{"formula": "hydroxylated m-ZrO2(-111) slab with 4.5 bridge-bonded OH per nm² of surface", "case": "surface Zr atom (bonded to 6 O, and to Cl of the adsorbate; 1.6 Å below the adsorbate-free surface's top heavy atom; one of 2 alike) beside intact adsorbed BCl3, coverage 0.75 per nm²", "xc": "PBEsol ΔSCF on r2SCAN+rVV10 geometries", "remark": "its lab check passed, but had no case like this; a bond of the surface opens; less sure for a transition metal in a compound", "XPS chemical shift of Zr 3d5/2 from the substrate component [eV]": 0.19}